DFT results

Q: What does r2SCAN+rVV10 give for the band of the Si-O stretch of OH bonded to Si (mixed with the bend of OH bonded to Si; the lower in wavenumber of 2 such; one mode per cell) at the reacting site before the step O-HfCl2(OH)* + H2O → O-HfCl(OH)2* + HCl (earlier: HfCl4 binds at O-H and loses Cl as HCl, then H2O replaces the grafted group's Cl with OH, releasing HCl) on (101)-oriented alpha-cristobalite SiO2 with 4.9 Q3 Si-OH surface sites per nm² (1.6 nm² cell)?
A: The mean length of the stretching bonds is 1.614 Å, the Cartesian force constant between the bond's two atoms (along the bond) is 28.0 eV/Å² and the share of the named motion in the band is 38 %.